Computed values

reaction CoCl* → Co* + Cl* on Si-terminated CoSi2(111) precovered with 16.1 Si per nm², 1.12 nm² of surface per periodic cell
functional: rev-vdW-DF2
TS Co···Cl distance (bond cleavage): 2.90 angstrom
magnitude of the imaginary frequency at the transition state in the rigid-slab approximation: 27 cm^-1
total net Bader charge of the adsorbed species in the TS geometry: -0.92 e
ZPE correction to the forward barrier: -0.01 eV

decomposition of surface-bound CoCl2 to surface-bound CoCl and chlorine adatom on Co(0001)
functional: rev-vdW-DF2
remark: it probably has a faster way to split
TS Co···Cl distance (bond cleavage): 2.83 angstrom
magnitude of the imaginary frequency at the transition state in the rigid-slab approximation: 79 cm^-1
total net Bader charge of the adsorbed species in the TS geometry: -0.66 e
ZPE correction to the forward barrier: -0.02 eV

reaction CoCl2* + Si* → CoCl* + SiCl* on Co/Si-terminated CoSi(100)
functional: rev-vdW-DF2
remark: the saddle is only one stage's, and another may be higher; the barrier may be too low, as DFT didn't follow the whole path; DFT didn't follow the whole path
TS Co···Cl distance (bond cleavage): 3.08 angstrom
Cl-Si bond length in the transition state (forming bond): 2.11 angstrom
magnitude of the imaginary frequency at the transition state in the rigid-slab approximation: 56 cm^-1
total net Bader charge of the adsorbed species in the TS geometry: -0.54 e
ZPE correction to the forward barrier: 0.00 eV